Simulation summary

carbon bisulfide (Pbcn), pressure: 1.5 GPa; r2SCAN+D3(BJ); atomic volume: 23 Å³ per atom
InGa$_{3}$Al$_{2}$N$_{6}$ (indium gallium aluminum nitride) (R3), biaxial ε$_{∥}$ = -3%, (11-20) plane; DFT-PBEsol; electron band mass: 0.21 m_0
W$_{2}$Ca$_{6}$N$_{6}$O (R-3); r2SCAN+rVV10; electron band mass: 1.70 m_0
Zr2Ni12Si7 (P-3), -3.6% biaxial strain in the (11-20) plane; DFT-HSE06; calculated bandgap energy: 0.0 eV
MoCuO$_{4}$ (molybdenum copper oxide) (Cmmm); DFT-HSE06; lowest zone-centre optic mode frequency (negative when imaginary): -307.0 cm⁻¹
ordered PbSe$_{0.5}$S$_{1.5}$ (Pmc2$_{1}$); PET-MAD-S 1.6 (machine-learned potential); atomic volume: 25 Å³ per atom
Sc4BiSe3 (Pmmm), +2.4% uniaxial strain along [010]; DFT-PBEsol; atomic volume: 22 Å³ per atom
CdLi$_{2}$STe (P3m1), biaxial ε$_{∥}$ = +3%, (0001) plane; DFT-HSE06; a-axis length: 4.432 Å; lattice parameter c: 6.832 Å; crystal density: 4.087 g/cc; mean NN distance: 2.651 Å; distance from cadmium to the closest atom in its first coordination shell: 2.521 Å; largest Cd–ligand distance in the first coordination shell: 2.824 Å
Ga3B5N7P (P3m1); SevenNet-0 (machine-learned potential); lowest zone-centre optic mode frequency (negative when imaginary): 54.32 cm⁻¹
ordered TaMo$_{0.75}$W$_{0.25}$ (P4/mmm), fixed Ta$_{4}$Nb$_{3}$W cell; DFT-PBEsol; density of electronic states g(E) within roughly 0.2 eV on either side of the Fermi level: 0.754 states/eV per atom
ordered BeS$_{0.5}$Te$_{0.5}$ (I-42d); DFT (LDA) (remark: doubtful: it includes the strain energy of another functional's geometry); E$_{f}$: -0.7 eV/atom
TiNbAu$_{8}$ intermetallic (P4/m); DFT-HSE06; magnetic moment per atom: 0.1 μB per atom